{"formula": "In1 N2 Sc1", "sg": "P3m1, #156", "xc": "GGA-PBEsol", "remark": "doubtful", "hole effective mass m_h* harmonically averaged over directions [m_e]": 0.589}